Within DFT-HSE06, an O vacancy with extra NH, near the a-La2O3/a-SiO2 interface (in the amorphous La2O3, 1.8 Å away from interface 1) (remark: one site in one model; this method missed its lab check) is found to have an isotropic La-139 hyperfine coupling of the atom with the most spin (charge state -1) of 142.9 MHz.